Simulation summary

the reaction CH3CH(CH3)OH* → CH3CH(CH2)OH* + H* on Mo(110) precovered with 10.7 F per nm², 1.12 nm² cell
functional: RPBE//rev-vdW-DF2
remark: the layer has a lower arrangement that the search missed; the layer rearranges into a higher form than its reference, and a lower one may exist; any barrier to entering the layer is left out
transition-state energy referenced to the vapor-phase reactant: 1.09 eV

the reaction HCOOH* → HCO* + OH* on Ru(0001) precovered with 5.9 Cl per nm², 1.02 nm² cell
functional: rev-vdW-DF2
remark: this method missed its lab check on clean surfaces' barriers; the barrier may be too high, as the path starts above the reactants' lowest state; any barrier to entering the layer is left out
transition-state energy referenced to the vapor-phase reactant: 0.06 eV

the reaction RhCp(CO)2* → RhCp(CO)* + CO* on Rh(211) precovered with 11.2 H per nm², 1.78 nm² cell
functional: r2SCAN+rVV10//rev-vdW-DF2
remark: the same calculation in rev-vdW-DF2 missed its lab check on clean surfaces' barriers; the slab's lower magnetic state isn't used
transition-state energy referenced to the vapor-phase reactant: -4.16 eV
difference in gas-referenced transition-state energy between the covered and clean surfaces (covered − clean): 1.04 eV

the reaction AlH3(N(CH3)3)* → AlH3* + N(CH3)3* on Ir(111) precovered with 2.5 Me-amd per nm², 1.61 nm² cell, Me-amd: N,N'-dimethylacetamidinate
functional: optB88-vdW//rev-vdW-DF2
remark: the same calculation in rev-vdW-DF2 missed its lab check on clean surfaces' barriers; the barrier may be too high, as the path starts above the reactants' lowest state
transition-state energy referenced to the vapor-phase reactant: -1.82 eV